First-principles data

Q: What does r2SCAN+rVV10 give for TaAt4 (C2/m)?
A: The formation enthalpy is -0.2 eV per atom.

Q: What does r2SCAN+U+rVV10 give for CrI2·2H2O (C2/m)?
A: The formation enthalpy is -0.9 eV per atom.

Task: estimate the DFT-HSE06 result for MnGeO4 (I41md).
Answer: magnitude of the largest Mn magnetic moment within atomic spheres 2.61 μ_B

Q: What does DFT-r2SCAN give for rhombohedral lithium strontium rhodium oxide (LiSr<sub>3</sub>RhO<sub>6</sub>) (R-3c)?
A: The volume magnetization μ<sub>0M</sub> is 0.16 T and the DOS spin polarization at E<sub>F</sub> is -100 %.